Computed values

## 4H-CSi, complex formed by a N interstitial defect and a N interstitial defect, 4H polytype, charge -2, on the C site with 4 Si at 1.88 to 1.90 Å, atom: C with 2 N at 1.44 Å and 2 Si at 1.82 Å, 1.4 Å from the defect
PBEsol ΔSCF on r2SCAN geometries results
remark: such values missed their lab check
C 1s core-level shift relative to the same site in the perfect crystal: 0.47 eV
C 1s binding energy minus its site-averaged value in the defect-free lattice: 0.45 eV

## clean Cu(110) surface, C atom (in C2H6Al; bonded to 3 H and Al) of the adsorbed product of the step AlMe3 → AlMe2* + Me*, surface concentration Γ = 0.93 nm⁻²
RPBE ΔSCF on r2SCAN+rVV10 geometries results
remark: not checked against measurements; the product may have lower forms
ΔBE(C 1s) vs. C bonded to 3 H and Al in AlMe3(g) (adsorbate-free surface work function added): -1.75 eV

## α-quartz SiO2(0001) with 9.7 geminal silanols per nm², C atom (in C4H12N, which has no bond to the surface; bonded to 2 H, N and C; one of 2 alike) of reacted HNEt2 (turned into C4H12N (with H from the slab, with no bond to the surface)), coverage 0.70 per nm²
HSE06 ΔSCF on r2SCAN+rVV10 geometries results
remark: not checked against measurements; other products may be lower
core-level C 1s binding-energy shift (relative to C bonded to 2 H, N and C in gaseous HNEt2): 1.23 eV

## hydroxylated α-Al2O3(0001), with 15.3 bridging OH per nm², C atom (in C6H6N; bonded to H and 2 C; one of 5 alike) of the adsorbed product of the step OH* + aniline → NHPh* + H2O, coverage 0.73 per nm²
HSE06 ΔSCF on r2SCAN+rVV10 geometries results
remark: not checked against measurements; the product may have lower forms
core-level C 1s binding-energy shift (relative to C bonded to H and 2 C in gaseous aniline, C-C 1.39 to 1.40 Å): -1.49 eV

## bare wurtzite ZnO(10-10) surface, C atom (in C4H10AlO; bonded to 3 H and C; one of 2 alike) of the adsorbed product of the step AlMe2(OiPr) → AlMe(OiPr)* + Me*, surface concentration Γ = 0.75 nm⁻²
r2SCAN ΔSCF on r2SCAN+rVV10 geometries results
remark: not checked against measurements; the product may have lower forms
C 1s binding energy shift relative to C bonded to 3 H and C in gas-phase AlMe2(OiPr): -0.53 eV
initial-state part of the C 1s shift (relative to C bonded to 3 H and C in gaseous AlMe2(OiPr)): 0.57 eV
final-state relaxation contribution to the C 1s core-level shift, referenced to C bonded to 3 H and C in the free AlMe2(OiPr) molecule: -1.10 eV

## hydroxylated monoclinic ZrO2(-111), with 4.5 bridging OH per nm², C atom (in C9H17N2O3Zr; bonded to 2 H, N and O) of the adsorbed product of the step O-Zr(C5H5)(NMe2)2* + O3 → O-Zr(C5H5)(NMe2)(NMeCH2-OOOH)* (earlier: ZrCp(NMe2)3 binds at O-H and loses NMe2 as HNMe2), coverage 0.75 per nm²
PBEsol ΔSCF on r2SCAN+rVV10 geometries results
remark: not checked against measurements; the product may have lower forms
shift in C 1s binding energy from that of C bonded to 3 H and N in tris(dimethylamido)cyclopentadienylzirconium vapour: 0.64 eV

## clean Ru(0001) surface, C atom (bonded to H, N and C, and to Ru of the surface; one of 2 alike) of intact adsorbed imidazole, surface concentration Γ = 0.99 nm⁻²
PBEsol ΔSCF on r2SCAN+rVV10 geometries results
remark: not checked against measurements
core-level C 1s binding-energy shift (relative to C bonded to H, C and N in gaseous imidazole, a mean over 2 such atoms, after adding the adsorbate-free surface's work function): -0.95 eV

## amorphous HfO2 with 6.7 OH groups/nm², C atom (in a molecule with no bond to the surface; bonded to 3 H and C; one of 2 alike) of intact adsorbed Ru(EtCp)2, surface concentration Γ = 0.84 nm⁻²
r2SCAN ΔSCF on r2SCAN+rVV10 geometries results
remark: not checked against measurements; one small patch, and a learned potential made the glass
core-level C 1s binding-energy shift (relative to C bonded to 3 H and C in gaseous Ru(EtCp)2): -1.12 eV
initial-state part of the C 1s shift (relative to C bonded to 3 H and C in gaseous Ru(EtCp)2): -0.14 eV
final-state (screening) part of the C 1s shift (relative to C bonded to 3 H and C in gaseous Ru(EtCp)2): -0.98 eV

## metal-insulator-metal stack (monoclinic HfO2(001), Ti3AlC(001) electrodes), C atom (bonded to 6 Ti at 2.01 to 2.16 Å; 4.1 Å from the defect's centre; 2.0 Å into the electrode from the electrode's outer plane) at F on C's site (2.1 Å into the electrode from the electrode's outer plane) in a stack
PBEsol ΔSCF on r2SCAN geometries results
remark: atoms' shifts narrowly missed their lab check; one small model of the interface; includes a wider rearrangement of the stack; the stack's own moments are left out
defect-induced shift in the C 1s binding energy of the same atom: 0.07 eV
C 1s core-level shift in the initial-state approximation, with respect to the same atom in the absence of the defect: 0.06 eV
final-state contribution to the C 1s core-level shift relative to the same atom without the defect: 0.01 eV

## (OH + H)/Si0.5Ge0.5(100) (Si–OH and Ge–H on each dimer, alternate sides of the row), C atom (in C2H6Al; bonded to 3 H and Al; one of 2 alike) of reacted AlMe3 (split into C2H7AlO (with OH from the slab, with no bond to the surface) and CH3 (on Si)), surface concentration Γ = 0.82 nm⁻²
PBEsol ΔSCF on r2SCAN+rVV10 geometries results
remark: not checked against measurements; one random arrangement of the alloy; other products may be lower
chemical shift of the carbon 1s binding energy relative to carbon bound to 3 H and Al in vapour-phase trimethylaluminium: -1.32 eV

## SiO2 on 4H-SiC(11-20), C atom (bonded to 4 Si at 1.81 to 1.91 Å; bonded to the added Si; 2.3 Å into the 4H-SiC from the interface) at Si on C's site (charge +2; 2.6 Å into the 4H-SiC from the interface) in a stack
r2SCAN ΔSCF on HSE06 geometries results
remark: atoms' shifts narrowly missed their lab check; one small model of the interface; includes a wider rearrangement of the stack; atoms move off their sites; not converged with the cell's size
defect-induced shift in the C 1s binding energy of the same atom: 0.76 eV

## bare β-Si3N4 (10-10) surface, C atom (bonded to 3 H and Si; C-Si 1.83 Å; one of 2 alike) of intact adsorbed SiMe3Cl, surface concentration Γ = 0.76 nm⁻²
r2SCAN ΔSCF on r2SCAN+rVV10 geometries results
remark: not checked against measurements; at best metastable, as a reacted form is lower
C 1s binding energy shift relative to C bonded to 3 H and one Si in gas-phase SiMe3Cl: -0.02 eV
initial-state contribution to the C 1s core-level binding-energy shift relative to C bonded to 3 H and Si in gaseous SiMe3Cl: 1.07 eV
ΔEFS(C 1s) relative to C bonded to 3 H and Si in gaseous SiMe3Cl: -1.09 eV

## clean Ta(110) surface, C atom (in CH3; bonded to 3 H, and to 3 Ta of the surface; one of 2 alike) of reacted GaMe3 (split into CH3Ga (on Ta) and 2 × CH3 (on Ta)), surface concentration Γ = 0.81 nm⁻²
RPBE ΔSCF on r2SCAN+rVV10 geometries results
remark: not checked against measurements; other products may be lower
EB(C 1s) + Φ(adsorbate-free surface) − EB(C 1s, C bonded to 3 H and Ga in gas-phase GaMe3): -0.58 eV

## OH- and H-passivated Si(100)-2×1 (one of each per dimer, OH lining one side of the row and H the other), C atom (in a molecule with no bond to the surface; bonded to 3 H and S) of intact adsorbed MeSO3H, surface concentration Γ = 0.85 nm⁻²
r2SCAN ΔSCF on r2SCAN+rVV10 geometries results
remark: not checked against measurements; the surface is metastable, as it has a lower form; at best metastable, as a reacted form is lower
ΔEB(C 1s) relative to gas-phase MeSO3H (C bound to 3 H and S): -1.09 eV
initial-state part of the C 1s shift (relative to C bonded to 3 H and S in gaseous MeSO3H): 0.09 eV
final-state (screening) part of the C 1s shift (relative to C bonded to 3 H and S in gaseous MeSO3H): -1.18 eV

## clean (10-10) surface of AlN, C atom (in C2H6N; bonded to 3 H and N; C-N 1.44 Å) of the adsorbed product of the step Hf(NMe2)4 → Hf(NMe2)3* + NMe2*, surface concentration Γ = 1.08 nm⁻²
HSE06 ΔSCF on r2SCAN+rVV10 geometries results
remark: not checked against measurements; the product may have lower forms
C 1s binding-energy shift relative to gas-phase Hf(NMe2)4 (C bonded to 3 H and N), averaged over 8 atoms of this kind: -0.49 eV

## clean Rh(111) surface, C atom (in CH3; bonded to 3 H, and to 3 Rh of the surface; one of 2 alike) of the adsorbed product of the step AlMe2* → AlMe* + Me* (earlier: AlMe3 monomer dissociates at its bond to Me), surface concentration Γ = 1.01 nm⁻²
PBEsol ΔSCF on r2SCAN+rVV10 geometries results
remark: not checked against measurements; the product may have lower forms
ΔBE(C 1s) vs. C bonded to 3 H and Al in AlMe3(g) (adsorbate-free surface work function added): -0.09 eV

## hydroxyl-covered anatase TiO2(001) with a terminal OH density of 4.7 × 10¹⁴ cm⁻², C atom (in C4H10AlO; bonded to H, O and 2 C) of the adsorbed product of the step O-H* + AlMe2(OiPr) → O-AlMe(OiPr)* + CH4, surface concentration Γ = 0.78 nm⁻²
PBEsol ΔSCF on r2SCAN+rVV10 geometries results
remark: not checked against measurements; the real surface's full reconstruction is left out; the product may have lower forms
C 1s core-level shift with respect to C bound to H, O and 2 C in gas-phase dimethylaluminum isopropoxide: -0.27 eV

## NiSi(010) (clean surface, Pnma indexing, b = shortest axis), C atom (bonded to O and Ni, and to Ni of the surface; one of 2 alike) of intact adsorbed Ni(CO)4, surface concentration Γ = 0.89 nm⁻²
PBEsol ΔSCF on r2SCAN+rVV10 geometries results
remark: not checked against measurements; the thin slab distorts; the surface is metastable, as it has a lower form; partly dissociated, with a bond stretched by over 18%; at best metastable, as a reacted form is lower
C 1s BE shift (adsorbate-free surface WF added, ref. C bound to O and Ni in Ni(CO)4 gas): -3.15 eV

## amorphous Ta2O5 with 4.7 OH per nm², C atom (in C6H15O3Ti; bonded to H, O and 2 C; one of 2 alike) of the adsorbed product of the step O-Ti(OiPr)3* + H2O → O-Ti(OH)(OiPr)2* + iPrOH (earlier: Ti(OiPr)4 binds at O-H and loses OiPr as iPrOH), coverage 0.79 per nm²
PBEsol ΔSCF on r2SCAN+rVV10 geometries results
remark: not checked against measurements; one small patch, and a learned potential made the glass; the surface is metastable, as it has a lower form; the product may have lower forms
core-level C 1s binding-energy shift (relative to C bonded to H, O and 2 C in gaseous Ti(OiPr)4): -0.95 eV

## clean Al(111) surface, C atom (bonded to H and 2 C; one of 2 alike) of intact adsorbed CoCp(CO)2, surface concentration Γ = 0.91 nm⁻²
RPBE ΔSCF on r2SCAN+rVV10 geometries results
remark: not checked against measurements; partly dissociated, with a bond stretched by over 18%
core-level C 1s binding-energy shift (relative to C bonded to H, 2 C and Co in gaseous CoCp(CO)2, after adding the adsorbate-free surface's work function): -3.04 eV

## clean (100) surface of TiN, C atom (bonded to 3 H and Al) of intact adsorbed AlMeCl2, surface concentration Γ = 0.86 nm⁻²
RPBE ΔSCF on r2SCAN+rVV10 geometries results
remark: not checked against measurements
core-level C 1s binding-energy shift (relative to C bonded to 3 H and Al in gaseous AlMeCl2, after adding the adsorbate-free surface's work function): -3.19 eV